First-principles data

Within rev-vdW-DF2, gaseous Cu(S2CNMe2)2 (from the crystal with space group C2/c, 4 formula units per primitive cell) is found to have a lowest harmonic wavenumber of 11 cm-1.
Within rev-vdW-DF2, gaseous Ga(C5H7O3)3 (C5H7O3 has SMILES COC(=O)C=C(C)[O-]) (from the crystal with space group P-1, 2 formula units per primitive cell, hypothetical packing copied from the Al analogue) is found to have a lowest harmonic wavenumber of 9 cm-1.